SrSnS2F (P4/nmm) / SCAN+rVV10 / density of states within about 0.4 eV of the Fermi level 0.172 states/eV per atom
Ta2W3MoN6 (P3m1), neutral Mo vacancy, 48-atom cell / GGA-PBEsol / density of states within about 0.4 eV of the Fermi level 0.505 states/eV per atom